First-principles data

Crystal  Symmetry  Functional  Result
YNi6Ge6  P6/mmm  PET-OMat-S (machine-learned potential)  C44 43.28 GPa; isotropic Poisson ratio (VRH) 0.325; longitudinal sound speed in the polycrystalline material 4.999 km/s; polycrystalline shear wave velocity 2.547 km/s; elastic Debye temperature θD 352.1 K
C₈Si₅Ta₃  #156  PET-OMAD-S (machine-learned potential)  C44 52.87 GPa; isotropic Poisson ratio (VRH) 0.303